Calculated properties

Task: estimate the DFT (LDA) result for the Si_{Ge} defect in orthorhombic Ba4GeP (space group Fddd, No. 70) (1/4 substitution).
Answer: density of states N(E) averaged over approximately EF ± 0.4 eV 1.017 states/eV per atom

Task: estimate the DFT (r2SCAN) result for orthorhombic In4GeS3 (0 0 1) (space group Pmmn, No. 59) (8.5 Å thick).
Answer: mean distance to the closest neighbouring atom 2.638 Å, distance between the top and bottom atomic planes of the slab 6.811 Å and min. internuclear distance 2.575 Å

Task: estimate the DFT (r2SCAN) result for tetragonal Rh2Ag3AuZn6 (space group I4mm, No. 107).
Answer: density of states N(E) averaged over approximately EF ± 0.4 eV 0.245 states/eV per atom, G_VRH 44.48 GPa, Young's modulus (Voigt–Reuss–Hill average) 119.5 GPa, energy of mixing ΔE_mix (reference states: RhAu2Zn3 and RhAg2Zn3, both in space group P4/mmm) -8.188 meV per atom, Poisson's ratio (Voigt–Reuss–Hill average) 0.344 and polycrystalline P-wave velocity 4.225 km s⁻¹

Task: estimate the DFT (r2SCAN) result for tetragonal TaSi2C3 (1 0 0) (space group I-4m2, No. 119) (6.3 Å thick).
Answer: calculated electronic band gap 0.20 eV

Task: estimate the DFT (LDA) result for the Al_{Sn} defect in rhombohedral Cd2HfSnO6 (space group R3, No. 146) (1/4 substitution) (remark: doubtful: it includes the strain energy of another functional's geometry).
Answer: energy of substitution -1.73 eV

Task: estimate the MN15 result for the Sn_{Si} defect in monoclinic Lu2GeSiO7 (space group Cm, No. 8) (1/4 substitution).
Answer: calculated largest eigenvalue gap in the neighborhood of the Fermi level 7.065 eV and calculated E_LUMO − E_HOMO 7.065 eV

Q: What does DFT (r2SCAN) give for monoclinic Cu2In2SiGeSe8 (space group C2, No. 5)?
A: The me* is 0.18 m_0.

Task: estimate the DFT (r2SCAN) result for tetragonal Ta8Ag (1 1 0) (space group I4/mmm, No. 139) (13.6 Å thick).
Answer: surface formation energy 2.93 J/m^2

Q: What does MACE-MPA-0 (machine-learned potential) give for tetragonal Nb3W4Mo (space group P4mm, No. 99) (remark: without LO-TO splitting)?
A: The ω_max(Γ) is 260 cm^-1.

Task: estimate the hybrid DFT (HSE06) result for the (110) surface of WIr5Al4 (space group P4/mmm) (6.2 Å film) (remark: doubtful: it includes the strain energy of another functional's geometry).
Answer: surface formation energy 2.68 J/m^2

Task: estimate the PBEsol+DMFT result for the Cr_{W}^0 defect in tetragonal WCr2PtN (space group P4/mmm, No. 123) (periodic cell with 40 atoms).
Answer: largest long-lived d-shell local moment in the paramagnetic state 2.865 Bohr magnetons and instantaneous d-shell moment (maximum over sites) 3.277 Bohr magnetons

Task: estimate the hybrid DFT (HSE06) result for orthorhombic ScAlGe (0 1 0) (space group Cmcm, No. 63) (4.9 Å thick).
Answer: density of states N(E) averaged over approximately EF ± 0.2 eV 0.212 states/eV per atom

Q: What does r2SCAN+D3(BJ)-ATM give for the Au_{Zr} defect in orthorhombic calcium zirconate (1/8 substitution) (remark: doubtful: it includes the strain energy of another functional's geometry)?
A: The energy of substitution is 12.02 eV.

Task: estimate the hybrid DFT (HSE06) result for the (010) surface of Cr3C (space group Pnma) (13.2 Å film).
Answer: WF 4.32 eV

Task: estimate the r2SCAN+rVV10 result for orthorhombic MgRuIn2 (space group Cmcm, No. 63).
Answer: density of states N(E) averaged over approximately EF ± 0.2 eV 0.277 states/eV per atom

Task: estimate the DFT-PBEsol result for the (110) surface of Fe3AlSi2 (space group P4/mmm) (3.9 Å film).
Answer: density of states N(E) averaged over approximately EF ± 0.2 eV 1.114 states/eV per atom, spin polarization near EF -62.96 % and max. atomic spin moment ms 1.694 Bohr magnetons

Q: What does HISS give for tetragonal MgY2Ag (1 1 0) (space group P4/mmm, No. 123) (5.2 Å thick) (remark: doubtful: it includes the strain energy of another functional's geometry)?
A: The surface formation energy is 1.05 J/m^2.

Q: What does hybrid DFT (HSE06) give for the v_{Hf}^0 defect in hexagonal HfNi3Ge2 (space group P63/mmc, No. 194) (36-atom cell, chemical potentials of the pure elements) (remark: doubtful: it includes the strain energy of another functional's geometry)?
A: The defect formation enthalpy ΔHf is 3.36 eV.

Q: What does DFT (r2SCAN) give for orthorhombic Sr2Ir2CuSi3 (0 1 0) (space group Amm2, No. 38) (8.4 Å thick)?
A: The density of states N(E) averaged over approximately EF ± 0.2 eV is 0.574 states/eV per atom.

Task: estimate the optPBE-vdW result for the Ba_{La} defect (site 1 of 2) in monoclinic La3Ag3Zn8 (space group C2/m, No. 12) (1/6 substitution).
Answer: density of states N(E) averaged over approximately EF ± 0.4 eV 0.536 states/eV per atom

Q: What does hybrid DFT (HSE06) give for beta-TaNO (1 1 0) (space group P21/c, No. 14) (10.5 Å thick)?
A: The calculated electronic band gap is 2.92 eV.
In experiments on bulk TaNO (P21/c), the band gap is 2.5 eV.

Q: What does DFT (r2SCAN) give for trigonal PdSn6Bi2 (space group P31m, No. 157)?
A: The density of states N(E) averaged over approximately EF ± 0.4 eV is 0.427 states/eV per atom.

Task: estimate the hybrid DFT (HSE06) result for Cd substituting for Cu in Au3Cu (space group Pm-3m) (1 in 8).
Answer: energy of substitution -0.35 eV

Task: estimate the DFT-PBEsol result for the As_{Se}^0 defect (next to 3 As and 3 Bi) in a sheet of BiAsSe3 (periodic cell with 45 atoms) (remark: doubtful).
Answer: WF 5.66 eV

Task: estimate the MS-B86bl result for a neutral H interstitial in CaCu7O12 (space group Im-3) (40-atom cell, from the pure elements) (remark: doubtful: it includes the strain energy of another functional's geometry).
Answer: defect formation enthalpy ΔHf -0.60 eV

Task: estimate the PBEsol+U result for NaAu3TiTe4 (space group P-43m).
Answer: elastic tensor component C44 2.08 GPa and Poisson's ratio (Voigt–Reuss–Hill average) 0.453

Q: What does DFT-PBEsol give for the v_{Rh}^0 defect in tetragonal SrRhGe2Si (space group I4mm, No. 107) (45-atom cell, chemical potentials of the pure elements)?
A: The defect formation enthalpy ΔHf is 2.44 eV.

Q: What does PET-MAD-S 1.6 (machine-learned potential) give for tetragonal In2AsSb (space group P4/nmm, No. 129)?
A: The volume is 26.0 Å³ per atom.

Q: What does hybrid DFT (HSE06) give for hexagonal ZrPtSi (10-10) (space group P63mc, No. 186) (7.3 Å thick)?
A: The WF is 4.91 eV.

Task: estimate the DFT (r2SCAN) result for monoclinic GaAlPSb (space group Cm, No. 8).
Answer: ΔEf -0.37 eV per atom

Q: What does r2SCAN+rVV10 give for CrSb3SeS7 (space group R3m)?
A: The ΔEf is -0.43 eV per atom.

Task: estimate the MGGAC result for orthorhombic Pb3SeTe2 (0 0 1) (space group Immm, No. 71) (6.7 Å thick).
Answer: WF 4.81 eV